DFT results

Task: estimate the r2SCAN+SOC result for the (11-20) surface of CaCuSb (P63/mmc) (6.6 Å film).
Answer: electron affinity χ 3.56 eV